{"compound": "Fe5Ni2PdPt2", "space_group": "P4/mmm", "system": "(110) slab, d_slab = 5.6 Å", "method": "PBEsol", "mean nearest-neighbour (NN) spacing [Å]": 2.483, "film thickness t from the outermost nuclear positions [Å]": 3.859, "minimum atomic pair distance r_min [Å]": 2.368}
{"compound": "ZrNiGe", "space_group": "P63mc", "system": "(10-10) surface, 10.6 Å film", "method": "r2SCAN", "mean nearest-neighbour (NN) spacing [Å]": 2.485, "film thickness t from the outermost nuclear positions [Å]": 9.396, "minimum atomic pair distance r_min [Å]": 2.402}
{"compound": "Mo4Ta2TiW2", "space_group": "C2/m", "system": "(001) slab, d_slab = 13.4 Å", "method": "r2SCAN", "mean nearest-neighbour (NN) spacing [Å]": 2.691, "film thickness t from the outermost nuclear positions [Å]": 11.15, "minimum atomic pair distance r_min [Å]": 2.648}
{"compound": "AlCu4Zn4", "space_group": "I4/mmm", "system": "(110) slab, d_slab = 11.0 Å", "method": "r2SCAN", "mean nearest-neighbour (NN) spacing [Å]": 2.540, "film thickness t from the outermost nuclear positions [Å]": 9.406, "minimum atomic pair distance r_min [Å]": 2.498}